First-principles data

formula	case	theory	remark	result
amorphous In-Ga-Zn oxide (In:Ga:Zn = 10:1:1)	O atom (bonded to 4 In at 2.12 to 2.23 Å), defect-free, quenched sample 5	HSE06 on r²SCAN geometries	such values missed their lab check; a learned potential made the glass; the sign means little, as η is near 1	quadrupole coupling C_Q of ¹⁷O -2.06 MHz
amorphous oxide of In and Zn in the atomic ratio 1:2	O atom (bonded to 1 In and 3 Zn; 2.94 Å from the defect) at an O vacancy holding one H (charge +1; as H on metal; the missing O was bonded to 1 In and 3 Zn; nearest metals Zn at 1.7 Å, Zn at 2.0 Å, Zn at 2.3 Å, In at 2.8 Å and In at 3.1 Å)	HSE06 on r²SCAN geometries	such values missed their lab check; a learned potential made the glass; includes a lasting rearrangement of the glass	quadrupole coupling C_Q of ¹⁷O -1.54 MHz
amorphous In-Zn oxide (In:Zn = 1:1)	O atom (bonded to 2 In and 2 Zn; 2.68 Å from the defect) at an O vacancy holding two H (charge +2; as one H on metal and a hydroxyl; the missing O was bonded to 2 In and 2 Zn; nearest metals Zn at 1.9 Å, In at 2.1 Å, Zn at 2.6 Å, In at 3.0 Å and In at 3.6 Å)	HSE06 on r²SCAN geometries	such values missed their lab check; a learned potential made the glass	quadrupole coupling C_Q of ¹⁷O 2.18 MHz
a-InGaZnO (In:Ga:Zn = 1:1:4)	O atom (bonded to 1 In, 1 Ga and 2 Zn; 3.63 Å from the defect) at interstitial H (charge -1; as a hydroxyl; nearest metals Zn at 2.4 Å, Ga at 2.6 Å, Zn at 2.6 Å, Ga at 2.7 Å and Zn at 2.8 Å)	r²SCAN	such values missed their lab check; a learned potential made the glass; the structure isn't a minimum in HSE06; it may ionize in a larger cell; metals trap two of the electrons, and in HSE06 such forms are almost never as stable as charge +1; includes a lasting rearrangement of the glass	quadrupole coupling C_Q of ¹⁷O 3.03 MHz; field-gradient asymmetry η 0.81
amorphous Ga-Zn oxide (Ga:Zn = 2:1)	O atom (bonded to 2 Ga and 1 Zn; 3.21 Å from the defect) at an O vacancy holding two H (charge 0; as two H on metals; the missing O was bonded to 2 Ga and 2 Zn; nearest metals Ga at 2.2 Å, Ga at 2.4 Å, Zn at 2.5 Å, Zn at 2.6 Å and Ga at 3.6 Å)	HSE06 on r²SCAN geometries	such values missed their lab check; a learned potential made the glass	quadrupole coupling C_Q of ¹⁷O 5.31 MHz
amorphous oxide of Ga and Zn in the atomic ratio 1:1	O atom (bonded to 2 Ga and 1 Zn; 3.51 Å from the defect) at interstitial H (charge +1; as a hydroxyl; nearest metals Ga at 2.4 Å, Zn at 2.6 Å, Zn at 2.6 Å, Ga at 2.6 Å and Zn at 2.7 Å)	HSE06 on r²SCAN geometries	such values missed their lab check; a learned potential made the glass	quadrupole coupling C_Q of ¹⁷O 5.57 MHz
amorphous In-Ga-Zn oxide (In:Ga:Zn = 1:3:6)	O atom (bonded to 2 Ga and 1 Zn; 2.75 Å from the defect) at interstitial H (charge -1; as a hydroxyl; nearest metals Zn at 2.3 Å, Zn at 2.4 Å, Ga at 2.6 Å, Zn at 2.6 Å and In at 3.0 Å)	LAK on r²SCAN geometries	such values missed their lab check; a learned potential made the glass; metals trap two of the electrons, and in HSE06 such forms are almost never as stable as charge +1; includes a lasting rearrangement of the glass	quadrupole coupling C_Q of ¹⁷O 4.53 MHz
amorphous Ga-Zn oxide (Ga:Zn = 1:5)	O atom (bonded to 2 Ga and 1 Zn; 3.64 Å from the defect) at interstitial H (charge -1; as H on metal; nearest metals Zn at 1.6 Å, Zn at 1.7 Å, Ga at 3.3 Å, Zn at 3.4 Å and Zn at 3.5 Å)	LAK on r²SCAN geometries	such values missed their lab check; a learned potential made the glass; usually not the lowest form at this charge; includes a lasting rearrangement of the glass; the sign means little, as η is near 1	quadrupole coupling C_Q of ¹⁷O -5.00 MHz
amorphous In-Ga oxide (In:Ga = 1:1)	O atom (bonded to 4 In; 3.15 Å from the defect) at an O vacancy (charge 0; the missing O was bonded to 2 In and 1 Ga; nearest metals Ga at 1.6 Å, In at 2.0 Å, In at 2.3 Å, In at 3.6 Å and In at 3.7 Å)	HSE06 on r²SCAN geometries	such values missed their lab check; a learned potential made the glass	quadrupole coupling C_Q of ¹⁷O -1.76 MHz
amorphous In-Ga oxide (In:Ga = 2:1)	O atom (bonded to 2 In and 2 Ga; 2.29 Å from the defect) at an O vacancy (charge +2; the missing O was bonded to 1 In and 2 Ga; nearest metals Ga at 2.1 Å, In at 2.2 Å, Ga at 2.6 Å, Ga at 2.8 Å and In at 3.6 Å)	HSE06 on r²SCAN geometries	such values missed their lab check; a learned potential made the glass; includes a lasting rearrangement of the glass	quadrupole coupling C_Q of ¹⁷O -3.01 MHz
amorphous oxide of Ga and Zn in the atomic ratio 1:2	O atom (bonded to 3 Ga; 2.82 Å from the defect) at an O vacancy holding one H (charge +1; as H on metal; the missing O was bonded to 2 Ga and 1 Zn; nearest metals Ga at 2.1 Å, Zn at 2.3 Å, Ga at 2.4 Å, Ga at 3.0 Å and Zn at 3.2 Å)	HSE06 on r²SCAN geometries	such values missed their lab check; a learned potential made the glass; includes a lasting rearrangement of the glass	quadrupole coupling C_Q of ¹⁷O 6.40 MHz
amorphous oxide of Ga and Zn in the atomic ratio 5:1	O atom (bonded to 3 Ga at 1.88 to 1.89 Å) (the lower in coupling of 2 such), defect-free, quenched sample 6	r²SCAN	such values missed their lab check; a learned potential made the glass	quadrupole coupling C_Q of ¹⁷O 5.66 MHz; field-gradient asymmetry η 0.17
a-InGaZnO (In:Ga:Zn = 1:2:1)	O atom (bonded to 1 In, 2 Ga and 1 Zn; 2.82 Å from the defect) at interstitial H (charge -1; as H on metal; nearest metals Zn at 1.6 Å, Zn at 1.8 Å, Zn at 2.9 Å, In at 3.3 Å and Ga at 3.5 Å)	HSE06 on r²SCAN geometries	such values missed their lab check; a learned potential made the glass; usually not the lowest form at this charge; includes a lasting rearrangement of the glass	quadrupole coupling C_Q of ¹⁷O 3.10 MHz
Ga$_{2}$O$_{3}$ in the amorphous phase	O atom (neighbours Ga at 1.87 Å (which has 4 O), Ga at 1.88 Å (4 O), Ga at 1.92 Å (4 O); 2.56 Å from the defect) at an O vacancy holding one H (charge +1; as H on metal; the missing O was bonded to 3 Ga; nearest metals Ga at 1.9 Å, Ga at 2.2 Å, Ga at 2.6 Å, Ga at 2.7 Å and Ga at 2.9 Å)	LAK on r²SCAN geometries	such values missed their lab check; a learned potential made the glass	quadrupole coupling C_Q of ¹⁷O 5.86 MHz; field-gradient asymmetry η 0.17
amorphous In-Ga-Zn oxide (In:Ga:Zn = 1:1:2)	O atom (bonded to 2 Ga and 1 Zn; 3.11 Å from the defect) at interstitial H (charge -1; as H on metal; nearest metals Zn at 1.6 Å, Ga at 1.7 Å, Ga at 3.5 Å, In at 3.5 Å and In at 3.6 Å)	HSE06 on r²SCAN geometries	such values missed their lab check; a learned potential made the glass; usually not the lowest form at this charge	quadrupole coupling C_Q of ¹⁷O 5.53 MHz
a-InGaZnO (In:Ga:Zn = 1:3:2)	O atom (bonded to 1 In, 2 Ga and 1 Zn; to 2 In and 1 Zn without the defect; 2.91 Å from the defect) at interstitial H (charge -1; as a hydroxyl; nearest metals Ga at 2.4 Å, Zn at 2.5 Å, In at 2.6 Å, Zn at 2.8 Å and Zn at 2.8 Å)	LAK on r²SCAN geometries	such values missed their lab check; a learned potential made the glass; metals trap two of the electrons, and in HSE06 such forms are almost never as stable as charge +1	quadrupole coupling C_Q of ¹⁷O 3.30 MHz
a-InGaZnO (In:Ga:Zn = 3:1:1)	O atom (bonded to 2 In and 1 Ga at 1.83 to 2.20 Å), defect-free, quenched sample 7	HSE06 on r²SCAN geometries	such values missed their lab check; a learned potential made the glass	quadrupole coupling C_Q of ¹⁷O 5.62 MHz
amorphous oxide of In and Ga in the atomic ratio 1:2	O atom (bonded to 2 In and 1 Ga; 3.02 Å from the defect) at an O vacancy holding one H (charge -1; as H on metal; the missing O was bonded to 3 Ga; nearest metals Ga at 2.0 Å, Ga at 2.0 Å, Ga at 2.6 Å, In at 3.2 Å and Ga at 3.3 Å)	LAK on r²SCAN geometries	such values missed their lab check; a learned potential made the glass; metals trap two of the electrons, and in HSE06 such forms are almost never as stable as charge +1	quadrupole coupling C_Q of ¹⁷O 5.06 MHz
a-InGaZnO (In:Ga:Zn = 2:1:3)	O atom (bonded to 1 In and 2 Zn at 1.87 to 2.10 Å), defect-free, quenched sample 4	HSE06 on r²SCAN geometries	such values missed their lab check; a learned potential made the glass	quadrupole coupling C_Q of ¹⁷O 4.27 MHz
amorphous In2O3	O atom (bonded to 3 In at 2.04 to 2.17 Å) (the lower in coupling of 2 such), defect-free, quenched sample 7	r²SCAN	such values missed their lab check; a learned potential made the glass	quadrupole coupling C_Q of ¹⁷O 4.89 MHz; field-gradient asymmetry η 0.38
amorphous In-Ga-Zn oxide (In:Ga:Zn = 3:2:1)	O atom (bonded to 1 In and 2 Ga; 2.39 Å from the defect) at an O vacancy (charge +2; the missing O was bonded to 1 In and 2 Ga; nearest metals Ga at 1.7 Å, In at 2.3 Å, Ga at 2.9 Å, Ga at 3.0 Å and In at 3.5 Å)	LAK on r²SCAN geometries	such values missed their lab check; a learned potential made the glass	quadrupole coupling C_Q of ¹⁷O 4.56 MHz
amorphous oxide of In and Zn in the atomic ratio 5:1	O atom (bonded to 4 In at 2.15 to 2.34 Å), defect-free, quenched sample 4	HSE06 on r²SCAN geometries	such values missed their lab check; a learned potential made the glass	quadrupole coupling C_Q of ¹⁷O 2.10 MHz
a-InGaZnO (In:Ga:Zn = 2:3:1)	O atom (bonded to 2 In and 1 Zn at 1.85 to 2.16 Å), defect-free, quenched sample 6	r²SCAN	such values missed their lab check; a learned potential made the glass	quadrupole coupling C_Q of ¹⁷O 5.15 MHz; field-gradient asymmetry η 0.85
a-InGaZnO (In:Ga:Zn = 1:4:1)	O atom (bonded to 1 In and 2 Ga; to 1 In, 1 Ga and 1 Zn without the defect; 1.41 Å from the defect) at interstitial H (charge -1; as a hydroxyl; nearest metals Ga at 2.3 Å, Ga at 2.5 Å, Ga at 2.5 Å, Ga at 2.9 Å and In at 3.3 Å)	r²SCAN	such values missed their lab check; a learned potential made the glass; metals trap two of the electrons, and in HSE06 such forms are almost never as stable as charge +1; includes a lasting rearrangement of the glass	quadrupole coupling C_Q of ¹⁷O -3.11 MHz; field-gradient asymmetry η 0.37
a-InGaZnO (In:Ga:Zn = 3:1:2)	O atom (bonded to 2 In and 2 Ga; 3.44 Å from the defect) at an O vacancy with one H 2.0 Å away (charge -1; as H on metal; the missing O was bonded to 3 In; the metals nearest to the vacant site are In at 1.7 Å, In at 1.7 Å, In at 2.2 Å, Ga at 3.6 Å and Ga at 3.6 Å)	r²SCAN	such values missed their lab check; a learned potential made the glass; metals trap two of the electrons, and in HSE06 such forms are almost never as stable as charge +1	quadrupole coupling C_Q of ¹⁷O -2.76 MHz; field-gradient asymmetry η 0.84
a-InGaZnO (In:Ga:Zn = 5:1:6)	O atom (bonded to 2 In, 1 Ga and 1 Zn; 2.54 Å from the defect) at an O vacancy holding one H (charge +1; as H on metal; the missing O was bonded to 3 In and 1 Ga; nearest metals Ga at 1.7 Å, In at 2.4 Å, In at 2.4 Å, In at 2.8 Å and Zn at 3.5 Å)	r²SCAN	such values missed their lab check; a learned potential made the glass	quadrupole coupling C_Q of ¹⁷O 2.90 MHz; field-gradient asymmetry η 0.30
amorphous oxide of In and Zn in the atomic ratio 1:5	O atom (bonded to 1 In and 3 Zn at 1.95 to 2.13 Å), defect-free, quenched sample 3	r²SCAN	such values missed their lab check; a learned potential made the glass; the sign means little, as η is near 1	quadrupole coupling C_Q of ¹⁷O 3.00 MHz; field-gradient asymmetry η 0.97
a-InGaZnO (In:Ga:Zn = 2:1:2)	O atom (bonded to 2 In and 1 Zn; 3.57 Å from the defect) at interstitial H (charge -1; as a hydroxyl; nearest metals Zn at 2.6 Å, In at 2.6 Å, In at 2.9 Å, In at 2.9 Å and In at 3.0 Å)	LAK on r²SCAN geometries	such values missed their lab check; a learned potential made the glass; it may ionize in a larger cell; metals trap two of the electrons, and in HSE06 such forms are almost never as stable as charge +1	quadrupole coupling C_Q of ¹⁷O 3.97 MHz
amorphous In-Zn oxide (In:Zn = 2:1)	O atom (bonded to 4 In at 2.20 to 2.33 Å), defect-free, quenched sample 4	HSE06 on r²SCAN geometries	such values missed their lab check; a learned potential made the glass	quadrupole coupling C_Q of ¹⁷O -2.05 MHz
amorphous In-Ga-Zn oxide (In:Ga:Zn = 2:1:1)	O atom (bonded to 1 In, 2 Ga and 1 Zn at 1.96 to 2.16 Å), defect-free, quenched sample 8	r²SCAN	such values missed their lab check; a learned potential made the glass; the sign means little, as η is near 1	quadrupole coupling C_Q of ¹⁷O -1.42 MHz; field-gradient asymmetry η 0.95
a-InGaZnO (In:Ga:Zn = 4:1:1)	O atom (bonded to 2 In and 2 Ga; 2.88 Å from the defect) at interstitial H (charge +1; as a hydroxyl; nearest metals In at 2.5 Å, In at 2.6 Å, In at 2.6 Å, In at 2.7 Å and Ga at 2.8 Å)	LAK on r²SCAN geometries	such values missed their lab check; a learned potential made the glass	quadrupole coupling C_Q of ¹⁷O 0.94 MHz
amorphous oxide of In and Zn in the atomic ratio 1:3	O atom (bonded to 3 In; 3.15 Å from the defect) at an O vacancy holding two H (charge 0; as two H on metals; the missing O was bonded to 1 In and 3 Zn; nearest metals In at 2.0 Å, Zn at 2.1 Å, Zn at 2.1 Å, Zn at 2.3 Å and In at 3.3 Å)	HSE06 on r²SCAN geometries	such values missed their lab check; a learned potential made the glass	quadrupole coupling C_Q of ¹⁷O 5.05 MHz